Computed values

| formula | space group | system | theory | remark | result |
|---|---|---|---|---|---|
| otherwise H-terminated Si(001)-(2×1) with nonrebonded SB steps | - | reaction CH3* + H* → CH4(g) (recombinative desorption) at two neighbouring atoms of a step's edge (Ge-CH3 and Ge-H), 4.73 nm² supercell | r2SCAN+rVV10 | this method missed its lab check on barriers; a spin crossing wasn't calculated; a state with two lone dangling bonds may have a lower, spin-polarized form; its electronic state is in doubt | reverse barrier (from the adsorbed products) 1.35 eV |
| wurtzite AlN | P63mc | Mg on Al's site, charge -1, no free-carrier scattering, 1e20 defects/cm³, averaged over directions | HSE06 (partly with r2SCAN force constants) + T-matrix and Boltzmann transport | the same calculation in r2SCAN missed its lab check on dopants that give free carriers | lattice thermal conductivity at 300 K (with only the defect's mass change) 338 W/(m K) |
| 2H-molybdenum diselenide | - | substitutional Sn impurity at the Se site | DD-RSH-CAM | this charge state isn't settled | distance from the Sn atom to its nearest neighbour, Mo (charge +1) 2.94 Å; displacement of the Sn atom from the lattice site (charge +1) 0.62 Å |
| aqueous conversion of [Ca(NO3)(H2O)6]⁺ (distorted dodecahedral, singlet, ligand bound by 2 O) to [Ca(NO3)(H2O)5]⁺ (pentagonal bipyramidal, singlet, ligand bound by 2 O) | - | balanced by liquid water; ligand, in any protonation state: nitrate | ωB97M-V/SMD//B3LYP-D4 with no outer waters | not checked against measurements | standard Gibbs energy change at 25 °C -2.7 kJ/mol |